Relaxed structures from a DFT study of SiMe3Cl adsorbed on hydroxylated α-Al2O3(0001), with 5.1 terminal OH and 5.1 bridging OH per nm²

They can include metastable forms and reference structures, such as a clean host or a free molecule. Learned potentials proposed many of the starting structures, and made any amorphous part.

A slab (Al56C3ClH37O98Si), relaxed in r2SCAN+rVV10 with the first 56 atoms held:
196
Lattice="12.5758 0 0 -6.2879 10.891 0 0 0 33" pbc="T T F"
H 12.078 0.426 5.001
H 7.579 1.984 5.002
H 3.086 3.545 5.004
H -1.402 5.098 5.001
H 6.686 6.653 5.001
H 2.189 8.203 5
H -2.3 9.76 5
O 7.993 1.371 5.608
O 3.509 2.935 5.607
O -0.982 4.489 5.608
O 7.103 6.043 5.608
O 2.608 7.595 5.608
O -1.886 9.149 5.608
O 6.199 10.703 5.608
H 1.772 1.181 7.071
H 9.855 2.739 7.071
H 5.361 4.297 7.069
H 0.868 5.855 7.068
H -3.622 7.409 7.069
H 4.464 8.963 7.069
H -0.028 10.52 7.068
Al 7.934 1.521 7.303
Al 3.443 3.078 7.303
Al -1.048 4.633 7.303
Al 7.036 6.189 7.303
Al 2.545 7.744 7.303
Al -1.947 9.3 7.302
Al 6.138 10.855 7.303
O 1.209 1.086 7.858
O 9.293 2.642 7.858
O 4.803 4.198 7.859
O 0.311 5.755 7.858
O -4.18 7.31 7.858
O 3.904 8.866 7.857
O -0.588 10.422 7.856
O 10.981 0.625 8.012
O 3.784 1.529 8.037
O 6.489 2.181 8.012
O -0.707 3.085 8.038
O 1.997 3.737 8.011
O 7.378 4.64 8.038
O -2.493 5.293 8.012
O 2.887 6.196 8.038
O 5.591 6.848 8.012
O -1.605 7.752 8.038
O 1.1 8.405 8.012
O 6.479 9.307 8.038
O -3.392 9.96 8.012
O 1.988 10.864 8.038
Al 5.336 1.127 8.858
Al 0.845 2.683 8.858
Al 8.929 4.239 8.858
Al 4.438 5.795 8.858
Al -0.054 7.351 8.858
Al -4.545 8.906 8.858
Al 3.539 10.462 8.858
Al 2.733 0.519 9.206
Al 10.819 2.075 9.205
Al 6.324 3.631 9.201
Al 1.833 5.186 9.204
Al -2.657 6.746 9.201
Al 5.426 8.303 9.2
Al 0.932 9.857 9.201
O 4.304 0.081 10.094
O 6.747 0.555 10.122
O 9.607 0.967 10.141
O -0.185 1.633 10.107
O 2.251 2.103 10.131
O 5.116 2.525 10.14
O 7.897 3.193 10.101
O 10.339 3.658 10.13
O 0.626 4.074 10.142
O 3.406 4.746 10.104
O 5.847 5.218 10.13
O 8.709 5.629 10.14
O -1.085 6.299 10.097
O 1.358 6.77 10.131
O 4.216 7.188 10.143
O 6.995 7.86 10.093
O -3.136 8.326 10.121
O -0.273 8.739 10.132
O 2.506 9.416 10.098
O 4.947 9.885 10.129
O -4.768 10.3 10.138
Al -0.91 4.668 10.949
Al 7.172 6.234 10.942
Al 12.565 0.001 10.965
Al 8.066 1.56 10.953
Al 3.575 3.108 10.96
Al 2.677 7.788 10.951
Al -1.812 9.338 10.957
Al 5.396 1.031 11.461
Al 0.923 2.564 11.479
Al 8.994 4.145 11.459
Al 4.502 5.7 11.457
Al 0.013 7.257 11.457
Al -4.474 8.821 11.46
Al 3.61 10.371 11.459
O 8.361 0.079 12.271
O 11.218 0.49 12.293
O 3.865 1.644 12.27
O 6.727 2.05 12.291
O 9.166 2.521 12.329
O -0.623 3.178 12.285
O 2.234 3.602 12.297
O 4.678 4.082 12.334
O 7.453 4.741 12.283
O -2.256 5.153 12.289
O 0.188 5.625 12.32
O 2.97 6.296 12.289
O 5.824 6.716 12.291
O 8.271 7.181 12.298
O -1.515 7.854 12.272
O 1.342 8.265 12.288
O 3.779 8.738 12.321
O 6.551 9.411 12.264
O -3.16 9.81 12.278
O -0.689 10.278 12.269
O 1.104 0.943 12.357
Al 10.739 2.066 13.219
Al 6.241 3.629 13.214
Al 1.753 5.183 13.214
Al -2.726 6.756 13.194
Al 5.359 8.312 13.209
Al 0.853 9.861 13.194
Al 2.708 0.47 13.325
Al -0.847 4.574 13.547
Al 7.23 6.164 13.529
Al 8.125 1.47 13.556
Al 3.645 3.003 13.555
Al 2.741 7.699 13.551
Al -1.748 9.297 13.562
Al -6.224 10.792 13.563
O 6.977 0.413 14.395
O 9.677 1.072 14.387
O 2.487 1.982 14.435
O 5.203 2.622 14.397
O -2.005 3.529 14.419
O 0.7 4.177 14.389
O 6.097 5.104 14.427
O 8.772 5.758 14.361
O 1.598 6.641 14.423
O 4.302 7.294 14.389
O -2.863 8.167 14.397
O -0.185 8.847 14.376
O 5.168 9.755 14.41
O -4.732 10.333 14.428
O -2.136 10.847 14.444
O 6.891 7.782 14.529
O -0.323 1.505 14.572
O 7.775 3.066 14.602
O 3.276 4.612 14.573
O -1.21 6.155 14.551
O 2.381 9.288 14.562
Al 5.45 0.992 15.055
Al 1.034 2.626 15.12
Al 9.122 4.212 15.077
Al 4.622 5.733 15.072
Al 0.129 7.294 15.095
Al 3.725 10.415 15.111
Al -4.226 8.836 15.223
H 7.137 2.962 15.327
H 2.7 4.505 15.348
H 6.298 7.652 15.284
H 1.768 9.223 15.312
H 11.694 1.401 15.36
H -1.739 6.028 15.356
H -2.843 10.536 15.81
H 8.468 6.664 16.495
O -3.331 9.958 16.499
O 9.142 4.683 16.739
O -4.366 7.578 16.744
O 5.437 0.987 16.781
O 0.962 2.742 16.827
O -0.031 7.395 16.804
O 3.67 10.577 16.814
H -2.624 9.586 17.042
Cl 4.526 5.835 17.201
H 6.16 0.581 17.258
H 1.538 2.213 17.378
H 0.42 6.778 17.38
H 4.062 9.949 17.418
H 9.477 4.139 17.452
H 6.703 9.861 17.878
H 5.64 8.454 18.138
Si 7.978 7.807 18.437
C 6.534 8.973 18.495
H 6.91 5.575 18.612
H -2.149 8.077 18.693
H -2.972 9.596 19.115
C 7.622 6.158 19.196
C -3.036 8.508 19.172
H 8.537 5.576 19.311
H 6.341 9.316 19.513
H 7.197 6.31 20.193
H -2.985 8.239 20.23

A slab (Al56H28O98), relaxed in r2SCAN+rVV10 with the first 56 atoms held:
182
Lattice="12.5758 0 0 -6.2879 10.891 0 0 0 29" pbc="T T F"
H 12.078 0.426 5.001
H 7.579 1.984 5.002
H 3.086 3.545 5.004
H -1.402 5.098 5.001
H 6.686 6.653 5.001
H 2.189 8.203 5
H -2.3 9.76 5
O 7.993 1.371 5.608
O 3.509 2.935 5.607
O -0.982 4.489 5.608
O 7.103 6.043 5.608
O 2.608 7.595 5.608
O -1.886 9.149 5.608
O 6.199 10.703 5.608
H 1.772 1.181 7.071
H 9.855 2.739 7.071
H 5.361 4.297 7.069
H 0.868 5.855 7.068
H -3.622 7.409 7.069
H 4.464 8.963 7.069
H -0.028 10.52 7.068
Al 7.934 1.521 7.303
Al 3.443 3.078 7.303
Al -1.048 4.633 7.303
Al 7.036 6.189 7.303
Al 2.545 7.744 7.303
Al -1.947 9.3 7.302
Al 6.138 10.855 7.303
O 1.209 1.086 7.858
O 9.293 2.642 7.858
O 4.803 4.198 7.859
O 0.311 5.755 7.858
O -4.18 7.31 7.858
O 3.904 8.866 7.857
O -0.588 10.422 7.856
O 10.981 0.625 8.012
O 3.784 1.529 8.037
O 6.489 2.181 8.012
O -0.707 3.085 8.038
O 1.997 3.737 8.011
O 7.378 4.64 8.038
O -2.493 5.293 8.012
O 2.887 6.196 8.038
O 5.591 6.848 8.012
O -1.605 7.752 8.038
O 1.1 8.405 8.012
O 6.479 9.307 8.038
O -3.392 9.96 8.012
O 1.988 10.864 8.038
Al 5.336 1.127 8.858
Al 0.845 2.683 8.858
Al 8.929 4.239 8.858
Al 4.438 5.795 8.858
Al -0.054 7.351 8.858
Al -4.545 8.906 8.858
Al 3.539 10.462 8.858
Al 2.727 0.511 9.203
Al 10.822 2.075 9.212
Al 6.331 3.627 9.199
Al 1.823 5.19 9.201
Al -2.654 6.746 9.206
Al 5.433 8.308 9.208
Al 0.929 9.862 9.202
O 4.302 0.09 10.091
O 6.746 0.568 10.117
O 9.609 0.968 10.141
O -0.185 1.633 10.111
O 2.239 2.093 10.119
O 5.11 2.552 10.15
O 7.899 3.197 10.099
O 10.345 3.661 10.133
O 0.631 4.078 10.138
O 3.411 4.734 10.106
O 5.853 5.223 10.132
O 8.717 5.626 10.137
O -1.073 6.301 10.096
O 4.202 7.181 10.144
O 6.976 7.839 10.127
O -3.144 8.321 10.119
O -0.272 8.736 10.132
O 2.504 9.428 10.095
O 4.946 9.883 10.131
O -4.776 10.294 10.133
O 1.385 6.77 10.153
Al 3.535 3.07 10.948
Al 12.568 -0.001 10.984
Al 8.073 1.568 10.956
Al -0.902 4.671 10.96
Al 7.202 6.205 10.987
Al 2.68 7.835 10.964
Al -1.82 9.342 10.961
Al 4.485 5.702 11.329
Al 5.405 1.035 11.464
Al 0.913 2.565 11.49
Al 9.017 4.147 11.47
Al 0.012 7.259 11.466
Al -4.487 8.814 11.484
Al 3.623 10.384 11.475
O -0.677 10.277 12.243
O 8.36 0.083 12.274
O 11.223 0.505 12.296
O 3.883 1.695 12.252
O 6.73 2.058 12.289
O 9.175 2.518 12.325
O -0.621 3.191 12.283
O 2.247 3.606 12.286
O 7.482 4.753 12.289
O -2.245 5.168 12.295
O 0.198 5.628 12.322
O 8.261 7.158 12.304
O -1.521 7.859 12.278
O 1.355 8.261 12.288
O 3.779 8.749 12.328
O 6.545 9.423 12.281
O -3.169 9.811 12.261
O 1.113 0.95 12.358
O 3.05 6.246 12.379
O 5.703 6.646 12.381
O 4.709 4.215 12.466
Al 10.75 2.074 13.233
Al -2.718 6.779 13.238
Al 0.842 9.875 13.2
Al 2.708 0.47 13.349
Al 6.323 3.61 13.275
Al 1.732 5.172 13.262
Al 5.378 8.353 13.328
Al 8.138 1.464 13.559
Al 3.653 2.99 13.582
Al -0.859 4.59 13.558
Al 7.312 6.175 13.634
Al 2.714 7.753 13.587
Al -1.759 9.302 13.565
Al -6.206 10.81 13.594
Al 4.636 5.73 13.877
O -2.133 10.855 14.35
O 6.973 0.432 14.409
O 9.677 1.086 14.398
O 2.487 2.001 14.442
O 5.212 2.605 14.412
O -1.997 3.531 14.416
O 0.683 4.185 14.398
O 6.144 5.082 14.44
O 8.841 5.733 14.421
O 1.572 6.659 14.412
O 4.246 7.329 14.42
O 6.84 7.761 14.397
O -2.875 8.205 14.437
O -0.183 8.862 14.362
O 5.161 9.81 14.438
O 3.294 4.646 14.491
O -4.718 10.397 14.47
O -0.315 1.533 14.569
O 7.779 3.064 14.567
O -1.205 6.185 14.561
O 2.364 9.327 14.58
Al 5.408 0.954 15.023
Al 1.046 2.652 15.145
Al 9.144 4.174 15.144
Al 0.126 7.324 15.117
Al 3.72 10.441 15.152
H 7.189 2.953 15.331
H -1.796 6.107 15.328
H 6.589 7.727 15.343
H 1.755 9.261 15.334
H 11.714 1.425 15.363
H 2.996 4.725 15.405
Al -4.071 9.058 15.41
O 7.669 8.238 16.736
O -3.083 9.995 16.748
O 5.222 0.749 16.751
O 0.93 2.757 16.846
O 9.055 4.297 16.842
O 0.045 7.48 16.815
H -2.275 10.605 16.764
O 3.627 10.588 16.849
H 7.943 7.351 16.982
H 5.962 0.496 17.303
H 1.364 2.129 17.422
H 9.501 3.695 17.436
H 0.38 6.821 17.421
H 4.082 9.991 17.441
H -3.233 9.597 17.61
